Computed values

PBEsol+SOC predicts that monoclinic NiCu2O2 (C2/c) (parallel (FM) spin order) has a maximum local spin moment of 1.326 μ_B and a maximum on-site orbital magnetic moment (absolute value) of 0.144 μ_B.

MS-PBEl gives C36H22Br3N10 (P-1) (at 0.5 GPa) a maximum local spin moment of 0.099 μ_B.